Simulation summary

GGA-PBEsol run on KScZr₂O₆ (Amm2, #38) finished: volume per atom = 13.8 Å³ per atom
PET-OMAD-S (machine-learned potential) run on AlInN2 (P2/m), P2/m order with 67% unlike pairs finished: volume per atom = 10.7 Å³ per atom